DFT results

With r2SCAN, we obtain for Rh$_{4}$IrPt$_{5}$ (space group P$\bar{1}$, no. 2) a mean Bader atomic volume of rhodium of 13.4 Å³, a mean Bader atomic volume of iridium of 15.0 Å³ and a mean Bader atomic volume of platinum of 15.4 Å³.

Calculations on Ag$_{2}$ZnBr$_{4}$ (space group I$\bar{4}$2m, no. 121) with r²SCAN+rVV10 yield an energy separation between the two highest valence bands of 0.00 eV.

With r2SCAN, we obtain for Ti$_{4}$Pd$_{2}$Zn$_{5}$ (space group P2/m, no. 10) a G of 38.1 GPa, a Young's modulus E of 103 GPa, a Poisson ratio (ν) of 0.36, a ρ of 7.16 g/cm^3, a B of 119 GPa and a universal anisotropic index of 4.0.

With r2SCAN, we obtain for CrThO$_{4}$(IO$_{3}$)$_{2}$ (space group P2$_{1}$2$_{1}$2$_{1}$, no. 19) a 5p-projected electron count per I site in the occupied bands of 2.2, an I 5p-band center vs. VBM (occupied states) of -5.05 eV, a 2p-projected electron count per O site in the occupied bands of 4.8 and an O 2p-band center vs. VBM (occupied states) of -2.14 eV.

With r2SCAN, we obtain for Mg$_{2}$PtIn$_{8}$ (space group P4/mmm, no. 123) an optical dielectric constant (real part, 633 nm) of -35 and an ε″(633 nm) of 24.

With r2SCAN, we obtain for La$_{3}$FeSiS$_{7}$ (space group P6$_{3}$, no. 173) a G of 29.0 GPa, a Young's modulus E of 75.8 GPa, a Poisson ratio (ν) of 0.31, a ρ of 4.49 g/cm^3, a B of 65.6 GPa and a universal anisotropic index of 0.20.

With r2SCAN, we obtain for NdFeGe$_{2}$ (space group P$\bar{1}$, no. 2) a Nd 5d contribution to N(E$_{F}$) in states per eV per Nd atom of 0.41, a Fe 3d contribution to N(E$_{F}$) in states per eV per Fe atom of 0.73, a Ge 4s contribution to N(E$_{F}$) in states per eV per Ge atom of 0.032 and a Ge 4p contribution to N(E$_{F}$) in states per eV per Ge atom of 0.17.

Calculations on CaAu$_{4}$Ga$_{4}$ (space group P4$_{2}$/nmc, no. 137) with r2SCAN yield an interband ε$_{2}$ at 0.5 eV of 101, an interband ε$_{2}$ at 0.75 eV of 68, an interband ε$_{2}$ at 1 eV of 46, an interband ε$_{2}$ at 1.25 eV of 35, an interband ε$_{2}$ at 1.5 eV of 27 and an interband ε$_{2}$ at 2 eV of 21.